First-principles data

Formula & Symmetry & System & Theory & Remark & Surface energy [J/m²] \\
\hline
ZrCu$_{4}$Ag(311) surface & No. 216 & - & GGA-PBEsol & - & 1.93 \\
Li$_{2}$SrAl$_{2}$Sn$_{2}$(0001) surface & No. 166 & - & r²SCAN & - & 0.75 \\
Li$_{6}$Au(001) surface & No. 63 & - & r²SCAN & - & 0.54 \\
SrMgCl$_{4}$(103) surface & No. 88 & - & r²SCAN & - & 0.30 \\
CuIn3Se5 & C2221 & (150) surface & r²SCAN & - & 0.43 \\
β-Gd$_{2}$B$_{4}$O$_{9}$(100) surface & - & - & r²SCAN & - & 0.88 \\
BaSrMgWO$_{6}$(111) surface & No. 216 & - & r²SCAN & - & 1.30 \\
Al$_{5}$As$_{3}$Se$_{3}$(100) surface & No. 25 & - & r²SCAN+rVV10 & - & 0.81 \\
ScB$_{3}$O$_{6}$(100) surface & No. 5 & - & r²SCAN & - & 0.76 \\
Mg$_{3}$Zn$_{2}$Ga$_{3}$(131) surface & No. 63 & - & r²SCAN & - & 0.79 \\
Bi$_{3}$ScMo$_{2}$O$_{12}$(221) surface & No. 15 & - & r²SCAN & - & 0.54 \\
iron cobaltite(121) surface & No. 74 & - & r²SCAN & may be polar & 1.39 \\
LaMoO$_{4}$(010) surface & No. 14 & - & r²SCAN & - & 0.74 \\
chalcopyrite ZnGeSb$_{2}$(211) surface & - & - & GGA-PBEsol & - & 0.60 \\
double perovskite Sr$_{2}$CaWO$_{6}$(10$\bar{2}$) surface & No. 14 & - & r²SCAN+rVV10 & - & 1.39 \\
Ni3Ti-type TiPt$_{3}$(10$\bar{1}$1) surface & - & - & r²SCAN & - & 2.23 \\
LaPdCd$_{2}$(170) surface & No. 63 & - & r²SCAN+rVV10 & - & 1.27 \\
TiW$_{2}$Si$_{6}$(131) surface & No. 21 & - & r²SCAN & - & 1.99 \\
TiV$_{4}$W(100) surface & No. 216 & - & r²SCAN & - & 2.72 \\
CaZn$_{2}$O$_{3}$(011) surface & No. 71 & - & r²SCAN & - & 0.99 \\
Co$_{3}$Sn$_{4}$(20$\bar{1}$) surface & No. 12 & - & r²SCAN & - & 1.04 \\
Cu$_{2}$ZnGeTe$_{2}$S$_{2}$(100) surface & No. 5 & - & r²SCAN+rVV10 & - & 0.52 \\
Ba$_{3}$ZrRu$_{2}$O$_{9}$(20$\bar{2}$1) surface & No. 194 & - & r²SCAN & - & 1.29 \\
Y$_{2}$Fe$_{3}$Al(11$\bar{2}$3) surface & No. 166 & - & r²SCAN & - & 1.46 \\
Ho$_{3}$S$_{4}$(111) surface & No. 65 & - & r²SCAN & - & 0.79 \\
Co2ZrAl & Fm-3m & (331) surface & r²SCAN & - & 2.44 \\
Fe$_{2}$GeSi(001) surface & No. 123 & spin polarisation off & r²SCAN+rVV10 & - & 1.71 \\
MgHgZn$_{2}$S$_{4}$(103) surface & No. 82 & - & r²SCAN & - & 0.65 \\
CuCd2InS4 & I-42m & (111) surface & r²SCAN+rVV10 & may be polar & 0.79 \\
MgAg$_{5}$Al$_{2}$(010) surface & No. 42 & - & r²SCAN & - & 0.92 \\
cubic boron arsenide(311) surface & - & - & r²SCAN+rVV10 & may be polar & 1.85 \\
B20 RhSi & P213 & (210) surface & r²SCAN & - & 1.68 \\